DFT results

Task: estimate the rev-vdW-DF2 result for atomic Al adsorbed on Al-terminated D023-ZrAl3(110).
Answer: shortest aluminum-aluminum bond from adsorbate to surface 2.62 Å

Q: What does rev-vdW-DF2 give for Al(EtCp)(CH3)2 adsorbed on Al-terminated Ni2Al3(10-11) (remark: an adsorbate's ring lies on the surface, and has nearly left its metal)?
A: The shortest aluminum-aluminum bond from adsorbate to surface is 2.67 Å, the minimum bond length from adsorbed-species carbon to surface aluminum is 2.07 Å, the r_max(Al–C), adsorbate-internal bonds is 2.37 Å and the length of the longest C-C bond within the adsorbed species is 1.57 Å.

Task: estimate the rev-vdW-DF2 result for AlH(CH3) adsorbed on Al/Sc-terminated Al3Sc(111) precovered with 4.3 N(CH3)2 per nm² (1.16 nm² cell) (remark: the layer rearranges into a higher form than its reference, and a lower one may exist).
Answer: shortest aluminum-aluminum bond from adsorbate to surface 3.15 Å, minimum bond length from adsorbed-species aluminum to surface scandium 3.31 Å, minimum bond length from adsorbed-species hydrogen to surface scandium 2.04 Å, intra-adsorbate Al–C bond length 1.98 Å, intra-adsorbate C–H bond length 1.10 Å and intra-adsorbate Al–H bond length 1.65 Å

Task: estimate the rev-vdW-DF2 result for AlH3Cl adsorbed on Al-terminated NiAl(100).
Answer: shortest aluminum-aluminum bond from adsorbate to surface 2.64 Å, minimum bond length from adsorbed-species hydrogen to surface aluminum 1.67 Å, intra-adsorbate Al–Cl bond length 2.12 Å and r_max(Al–H), adsorbate-internal bonds 1.88 Å